First-principles data

According to r²SCAN with HSE06 band edges, substitutional lithium on the germanium site in α-quartz GeO₂ (at the chemical-potential limit giving the lowest formation energy, Δμ(Li) = -3.34 eV, Δμ(Ge) = -3.08 eV (elemental references)) (remark: not checked against measurements) has a formation energy at the VBM for charge state +2 of 2.31 eV, a formation energy at the VBM for charge state +1 of 4.28 eV, a formation energy at the VBM for charge state 0 of 6.67 eV, a formation energy at the VBM for charge state -1 of 9.33 eV, a formation energy at the VBM for charge state -2 of 13.02 eV and a formation energy with the Fermi level at midgap of 6.58 eV.
At the r²SCAN+rVV10 with HSE06 band edges level, Pd on Sb's site in rhombohedral Sb2Te3 in R-3m (in the growth that favours it most, with chemical potentials relative to the elements of -0.87 eV for Pd and -0.2 eV for Sb) (remark: an unsure finite-size correction; not checked against measurements) shows a formation energy at the VBM for charge state -1 of 1.01 eV and a formation energy with the Fermi level at midgap of 0.80 eV.
At the r²SCAN+rVV10 with HSE06 band edges + a hydrogenic model with r²SCAN's band mass level, substitutional boron on the lead site in galena (PbS) (at the chemical-potential limit giving the lowest formation energy, Δμ(B) = -0.24 eV, Δμ(Pb) = -0.54 eV (elemental references)) (remark: not checked against measurements) shows a formation energy at the VBM for charge state 0 of 1.58 eV.
At the r²SCAN with HSE06 band edges + a polaron self-interaction correction level, Sr on Y's site in YAG (Y3Al5O12) in Ia-3d (in the growth that favours it most, with chemical potentials relative to the elements of -5.14 eV for Sr and -8.05 eV for Y) (remark: not checked against measurements) shows a formation energy at the VBM for charge state 0 of 1.99 eV.
According to r²SCAN with HSE06 band edges, platinum at an interstitial site in normal spinel MgAl₂O₄ (dopant-favourable growth limit, μ_Pt − μ_Pt(elemental) = 0 eV) (remark: a lower state may be missing; the guest may have taken a host atom's site; not checked against measurements) has a formation energy at the VBM for charge state -2 of 19.69 eV.
According to r²SCAN with HSE06 band edges, As on O's site in rhombohedral BaTiO3 in R3m (in the growth that favours it most, with chemical potentials relative to the elements of -0.18 eV for As and -4.18 eV for O) (remark: an unsure finite-size correction; not checked against measurements) has a formation energy at the VBM for charge state +7 of -8.34 eV and a formation energy at the VBM for charge state +6 of -7.11 eV.
At the r²SCAN with HSE06 band edges level, Rh on Li's site in ferroelectric LiNbO3 in R3c (in the growth that favours it most, with chemical potentials relative to the elements of 0 eV for Rh and -3.02 eV for Li) (remark: not checked against measurements) shows a formation energy at the VBM for charge state +4 of -8.62 eV, a formation energy at the VBM for charge state +3 of -7.28 eV, a formation energy at the VBM for charge state +2 of -5.52 eV, a formation energy at the VBM for charge state +1 of -1.70 eV, a formation energy at the VBM for charge state 0 of 2.02 eV and a formation energy at the VBM for charge state -1 of 6.46 eV.
At the r²SCAN+rVV10 with HSE06 band edges level, substitutional bromine on the antimony site in Al₂SbAs in P-4m2 (chemically ordered alloy, growth conditions giving the lowest formation energy, Δμ(Br) = -1.66 eV, Δμ(Sb) = -0.48 eV with respect to elemental Br and Sb) (remark: not checked against measurements) shows a formation energy at the VBM for charge state +2 of 0.42 eV, a formation energy at the VBM for charge state +1 of 1.47 eV, a formation energy at the VBM for charge state 0 of 2.05 eV and a formation energy with the Fermi level at midgap of 1.76 eV.
At the r²SCAN with HSE06 band edges level, palladium at an interstitial site in GaAl₇N₈ in Cm (atomically ordered alloy, growth limit most favourable to defect formation, palladium chemical potential of -1.05 eV measured from the element) (remark: a lower state may be missing; an unsure finite-size correction; not checked against measurements) shows a formation energy at the VBM for charge state +4 of 4.08 eV, a formation energy at the VBM for charge state +3 of 4.13 eV and a formation energy at the VBM for charge state +2 of 4.61 eV.
According to r²SCAN with HSE06 band edges, substitutional selenium on the oxygen site in ceria (CeO₂) (at the chemical-potential limit giving the lowest formation energy, Δμ(Se) = 0 eV, Δμ(O) = -2.57 eV (elemental references)) (remark: not checked against measurements) has a formation energy at the VBM for charge state +4 of -4.32 eV, a formation energy at the VBM for charge state +3 of -2.09 eV, a formation energy at the VBM for charge state +2 of -0.47 eV, a formation energy at the VBM for charge state +1 of 1.76 eV and a formation energy at the VBM for charge state 0 of 3.16 eV.
At the r²SCAN with HSE06 band edges level, substitutional chromium on the aluminum site in InAl₃P₄ in P-43m (chemically ordered alloy, growth conditions giving the lowest formation energy, Δμ(Cr) = -0.4 eV, Δμ(Al) = -0.74 eV with respect to elemental Cr and Al) (remark: not checked against measurements) shows a formation energy at the VBM for charge state +2 of 1.21 eV, a formation energy at the VBM for charge state +1 of 0.83 eV, a formation energy at the VBM for charge state 0 of 1.47 eV, a formation energy at the VBM for charge state -1 of 3.01 eV, a formation energy at the VBM for charge state -2 of 5.35 eV and a formation energy with the Fermi level at midgap of 1.47 eV.
According to r²SCAN+rVV10 with HSE06 band edges, substitutional arsenic on the sulfur site in Ge₄SeS₃ in P-1 (ordered alloy, site 2i (3 × Ge, avg. 2.44 Å), optimal growth for this defect, Δμ(As) = -0.16 eV, Δμ(S) = -0.6 eV vs. pure elements) (remark: not checked against measurements) has a formation energy at the VBM for charge state +1 of 1.16 eV, a formation energy at the VBM for charge state 0 of 1.28 eV, a formation energy at the VBM for charge state -1 of 1.38 eV and a formation energy with the Fermi level at midgap of 0.57 eV.
At the r²SCAN+rVV10 with HSE06 band edges + a hydrogenic model with r²SCAN's band mass level, Cl on Te's site in zinc-blende CdTe in F-43m (in the growth that favours it most, with chemical potentials relative to the elements of -2.14 eV for Cl and -1.03 eV for Te) (remark: not checked against measurements) shows a formation energy at the VBM for charge state 0 of 1.22 eV.
According to hybrid DFT (HSE06), interstitial Mo in ScAl7N8 in Cm (an ordered alloy, with the pure elements as reservoirs) (remark: a lower state may be missing; a hybrid suits this metal reservoir poorly; not checked against measurements) has a formation energy at the VBM for charge state -3 of 23.69 eV.
At the r²SCAN with HSE06 band edges level, In on Ti's site in cubic SrTiO3 in Pm-3m (in the growth that favours it most, with chemical potentials relative to the elements of -3.1 eV for In and -8.87 eV for Ti) (remark: not checked against measurements) shows a formation energy at the VBM for charge state +1 of 1.35 eV.
At the r²SCAN with HSE06 band edges level, substitutional beryllium on the zinc site in Zn₄SeS₃ in P-43m (chemically ordered alloy, growth conditions giving the lowest formation energy, Δμ(Be) = -0.47 eV, Δμ(Zn) = 0 eV with respect to elemental Be and Zn) (remark: not checked against measurements) shows a formation energy at the VBM for charge state +2 of 1.13 eV, a formation energy at the VBM for charge state 0 of 0.27 eV and a formation energy with the Fermi level at midgap of 0.27 eV.